{"compound": "interfacial Rh at coincident Mo(001)/TiN(001)", "system": "solute on an Mo site 1.8 Å from the interface, one per 0.79 nm², 8:9 cell match, 45° rotation, TiN strain -0.7% and -0.7%", "method": "r²SCAN", "remark": "not checked against measurements; an idealized interface, with no sites tried inside the TiN", "segregation energy relative to a substitutional site in bulk Mo (negative = favorable segregation) [eV]": -2.61}